## bare (111)-oriented rhodium surface, ordered monolayer of the carboxylic acid C12H24O3 (R-COOH → RCOO* + ½ H2, R = 11-hydroxyundecyl), 5.36 molecules/nm², 1 per cell
rev-vdW-DF2 results
number of gauche bonds in the tails: 0 per cell
mean number of bonds to the surface: 2 per molecule
mean bond length from the molecule's O to the surface's Rh: 2.08 Å

## adsorbate-free rutile-type SnO2(110), ordered monolayer of the thiol C6H5F9S (R-SH → RS* + H*, R = 1H,1H,2H,2H-perfluorohexyl, H* on a surface anion), 3.11 molecules/nm², 2 per cell
rev-vdW-DF2 results
remark: sensitive to the slab's thickness
number of gauche bonds in the tails: 0 per cell
mean number of bonds to the surface: 1 per molecule
mean bond length from the molecule's S to the surface's Sn: 2.51 Å

## bare (0001)-oriented cobalt surface, ordered monolayer of the alcohol C10H5F17O (R-OH → RO* + ½ H2, R = 1H,1H,2H,2H-perfluorodecyl), 2.72 molecules/nm², 1 per cell
rev-vdW-DF2 results
number of gauche bonds in the tails: 0 per cell
mean number of bonds to the surface: 3 per molecule
mean bond length from the molecule's O to the surface's Co: 1.99 Å

## bare (010) facet of the β polymorph of Ga2O3, ordered monolayer of the amine C10H6F17N (R-NH2 → RNH2*, R = 1H,1H,2H,2H-perfluorodecyl), 1.46 molecules/nm², 1 per cell
rev-vdW-DF2 results
number of gauche bonds in the tails: 0 per cell
mean number of bonds to the surface: 1 per molecule
bond length from the molecule's N to the surface's Ga: 2.02 Å

## bare (110)-oriented RuAl surface, ordered monolayer of the phosphonic acid C18H39O3P (R-PO(OH)2 → RPO3H* + ½ H2, R = octadecyl), 3.99 molecules/nm², 1 per cell
rev-vdW-DF2 results
remark: r2SCAN+rVV10's magnetism here may be an artefact
number of gauche bonds in the tails: 0 per cell
mean number of bonds to the surface: 2 per molecule
bond length from the molecule's O to the surface's Al: 1.91 Å
bond length from the molecule's O to the surface's Ru: 2.18 Å